Simulation summary

CSi7 (R3)
functional: GGA-PBE
formation energy: 0.27 eV per atom

ordered Ta$_{0.5}$Nb$_{0.5}$N (Pmm2, No. 25)
functional: PET-MAD-S 1.6 (machine-learned potential)
bulk modulus: 275 GPa

CoRh$_{2}$NiAl$_{4}$ (I4mm, No. 107)
functional: WC
calculated band gap: 0.00 eV

PbIn (R$\bar{3}$m, No. 166)
functional: GGA-PBE
resistivity times mean free path, ρλ (in the basal plane): 9.669 10⁻¹⁶ Ω m²
resistivity times mean free path, ρλ (along c): 10.38 10⁻¹⁶ Ω m²